DFT results

compound  space group  system  method  remark  result
bare Nb(110)  -  ordered monolayer of the carboxylic acid C7H6O2 (R-COOH → RCOO* + ½ H2, R = phenyl), 4.34 molecules per nm², 2 per cell  BEEF-vdW on rev-vdW-DF2 geometries  not checked against measurements  φ (uncoated substrate) 4.67 eV
diamond cubic elemental silicon  -  substitutional sulfur dopant neighboring a nitrogen interstitial defect, lowest-energy configuration for each charge state  r²SCAN  -  charge-state transition level (0/+) referenced to the VBM 0.76 eV; rate of change with pressure of E_T − E_V for the (+1/0) level -7 meV/GPa; pressure coefficient of the (+1/0) transition level relative to the conduction band, as depth below the CBM -11 meV/GPa
hexagonal lanthanum(III) oxide  No. 164  hydrogen interstitial defect neighboring the oxygen self-interstitial, charge +1, at a 6-fold site of O, C1 symmetry, local vibrational mode: the 2nd highest of 4, a bend or wag of H across its bond to O  r²SCAN  -  H→D isotope shift of the defect's harmonic vibrational frequency -326.2 1/cm; ν(H)/ν(D) (harmonic, H → D at the defect) 1.406
GaAs(110), with one OH on each top Ga and one H on each top As  -  surface O atom (bonded to Ga, and to Al of the adsorbate; 0.1 Å below the adsorbate-free surface's top heavy atom) beside the adsorbed product of the step O-H* + AlMe3 → O-AlMe2* + CH4, coverage 0.74 per nm²  r²SCAN on r²SCAN+rVV10 geometries  the surface is metastable, as it has a lower form; the product may have lower forms  ground-state Bader charge of O -1.41 e; Bader atomic charge q(O) in the core-hole final state, hole charge counted -0.84 e
alpha-Al2O3  R-3c  Ga on Al's site next to a vacancy of O, in its lowest form at each charge  HSE06  not checked against measurements  lowest principal elastic dipole moment at charge 0 (positive sign: defect expands the lattice) -1.9 eV; intermediate eigenvalue of the elastic dipole tensor in charge state 0 (positive for lattice expansion) 2.6 eV; largest principal value of the elastic dipole tensor in charge state 0 (positive for lattice expansion) 5.8 eV
amorphous 1:3:2 indium-gallium-zinc oxide  -  Zn atom (bonded to 4 O; 2.97 Å from the defect) at an O vacancy holding one H (charge +1; as H on metal; the missing O was bonded to 1 Ga and 3 Zn; nearest metals Zn at 1.9 Å, Zn at 1.9 Å, Ga at 2.4 Å, Zn at 3.0 Å and Ga at 3.4 Å)  r²SCAN  such values missed their lab check; a learned potential made the glass  zinc-67 quadrupolar coupling C_Q 35.9 MHz; EFG asymmetry parameter η 0.69
Ru substituting for Al at the coincidence interface of Al3Sc(111) with N-terminated WC-type TaN(0001)  -  areal solute density 1/0.87 nm⁻², commensurate 1:4 surface cells, θ = 0°, ε(TaN) = -1.6%, -1.6%  PBEsol  the same calculation in r2SCAN missed its lab check; an idealized interface, with no sites tried inside the TaN; the conductor would break within itself first; the fracture surfaces are metastable  Rice-Wang change in cleavage work per impurity atom (negative when embrittling), impurity left on the Al3Sc side of the cleaved interface 0.64 eV
elementary step NiCl2(ads) → NiCl(ads) + Cl(ads) on CH3-precovered (7.6 nm⁻²) δ-Ni2Si(100) with Ni termination, indexed in the b < a < c setting  -  slab area 1.05 × 10⁻¹⁴ cm² per cell  harmonic transition-state theory on rev-vdW-DF2  this method missed its lab check on clean surfaces' barriers; the saddle has no imaginary mode on a rigid slab; the layer rearranges into a higher form than its reference, and a lower one may exist; the search may have missed a lower arrangement of the layer  decadic logarithm of the forward rate coefficient in s⁻¹ at 200 °C 9.2; decadic logarithm of the forward rate coefficient in s⁻¹ at 300 °C 9.8; decadic logarithm of the forward rate coefficient in s⁻¹ at 400 °C 10.2; log₁₀ of the reaction probability per gas-surface collision at 300 °C, without blocking by the layer 0.0
amorphous Ga-Zn oxide (Ga:Zn = 1:2)  -  O atom (bonded to 4 Zn at 1.94 to 2.02 Å), defect-free, quenched sample 4  r²SCAN  such values missed their lab check; a learned potential made the glass  C_Q(¹⁷O) -2.50 MHz; EFG asymmetry parameter η 0.63
α-cristobalite SiO2(101) with a single-silanol density of 4.9 nm⁻²  -  reaction O-Al(iBu)2* + H → O-Al(iBu)* + isobutane (ligand's removal by a hydrogen atom; following O-H* + Al(iBu)3 → O-Al(iBu)2* + isobutane; the grafted Al is bonded to one O and one OH of the surface), simulation box cross-sectional area: 1.63 nm2  r²SCAN+rVV10  -  saddle-point distance R(H···C) of the bond formed in the reaction 1.44 angstrom; saddle-point distance R(Al···C) of the bond broken in the reaction 2.20 angstrom; lower limit for the imaginary reaction-coordinate frequency of the activated complex 796 1/cm
aqueous cleavage of the Si-C bond of Si(OH)F2-CH2SiH3 (a cluster model of SiC or SiCO) by water (helped by ethylenediamine)  -  associative pathway, 3 additional explicit waters, etchant concentration 1 mol/L  LC-ωPBE-D3(BJ)/SMD//B3LYP-D4  this method missed its lab check  ΔG of the reactant complex vs. separated reactants (25 °C) -12.2 kJ/mol; Gibbs free energy of the first transition state (Si-O bond formation and H transfer) relative to the separated reactants at 25 °C 46.4 kJ/mol; free energy of the adduct intermediate relative to the isolated reactants at 25 °C -15.0 kJ/mol; ΔG‡ of TS2 for Si–C cleavage with 2 H transfers at 25 °C, measured from the separated reactants 123.0 kJ/mol; Gibbs free energy of the product complex relative to the separated reactants at 25 °C -88.1 kJ/mol
SiH4* dissociating to SiH3* + H* on Co/Si-terminated CoSi(100) at 1.3 iPr-amd/nm²  -  1.56 nm² cell, iPr-amd: N,N'-diisopropylacetamidinate  harmonic transition-state theory on r²SCAN+rVV10//rev-vdW-DF2  the same calculation in rev-vdW-DF2 missed its lab check on clean surfaces' barriers; it may split as it lands; the saddle has no imaginary mode on a rigid slab; the saddle is mainly another motion than the bond's breaking; the slab's lower magnetic state isn't used  decadic logarithm of the forward rate coefficient in s⁻¹ at 200 °C 12.1; decadic logarithm of the forward rate coefficient in s⁻¹ at 300 °C 12.2; decadic logarithm of the forward rate coefficient in s⁻¹ at 400 °C 12.2
reaction Ni(iPr-amd)2* → Ni(CH3CH(CH2)NC(CH3)NCH(CH3)CH3)(iPr-amd)* + H* on Al/Ni-terminated NiAl(110) precovered with 21.9 Ni per nm²  -  1.64 nm² cell, iPr-amd: N,N'-diisopropylacetamidinate  RPBE//rev-vdW-DF2  the barrier may be far too high, as the path may not begin at the reactant's lowest pose; the surface itself rearranges; the program warned about an electronic state  E_TS − E(gas-phase reactant) 0.31 eV
reaction Ti(N(CH3)2)3(Cp)* → Ti(cyclo[CCHCHCHCH])(N(CH3)2)3* + H* on Si-terminated C54-TiSi2(111) precovered with 8.8 Cl per nm²  -  slab area 1.82 × 10⁻¹⁴ cm² per cell  harmonic transition-state theory on r²SCAN+rVV10//rev-vdW-DF2  the same calculation in rev-vdW-DF2 missed its lab check on clean surfaces' barriers; the surface itself rearranges; counts from the reactant's rearranged layer; the top may be too high, as its layer is in a higher form than the reactant's; may include a further rebuilding of the surface; may be too fast, as any rise to the separated fragments isn't counted  log₁₀ of the reaction probability per gas-surface collision at 300 °C, without blocking by the layer -22.1
gas-phase oxidative addition of CH3CH2I to RuH2(PF3)3 to form RuH2(C2H5)I(PF3)3  -  -  PBE0-D3(BJ)//ωB97X-D3(BJ)  the same calculation in ωB97M-V missed its lab check on transition metals' reaction enthalpies; a species has a lower, rearranged form  enthalpy change from reactants to products at 298 K -54.3 kJ/mol
the aqueous oxidation of the Si-Si bond of SiF3-SiH2F (a cluster model of silicon) by HO2⁻  -  3 further explicit waters, etchant at 1 mol/L, multistep oxidation  PBE0-D3(BJ)/SMD//B3LYP-D4  this method missed its lab check  ΔG of the reactant complex vs. separated reactants (25 °C) 16.3 kJ/mol; first transition-state Gibbs energy referenced to infinitely separated reactants (silicon–oxygen bond formation and 2 hydrogen transfers, 25 °C) 16.8 kJ/mol; ΔG for forming the first intermediate, an adduct, from the separate reactants at 25 °C -77.6 kJ/mol; Gibbs energy of the second transition state relative to the separated reactants (Si-O forms, Si-O breaks and H transfer, 25 °C) -33.8 kJ/mol; ΔG_rel of the 2nd intermediate vs. free reactants (uncleaved bond), 25 °C -64.6 kJ/mol; free-energy level of the third transition state relative to the separated reactants, Si-O bond making with Si-Si and O-O scission and H transfer, 25 °C -46.8 kJ/mol